Simulation summary

With r2SCAN+U, we obtain for CuCrO2 (C2/m) a mean spins with what they induce (Cr) of 3 μB.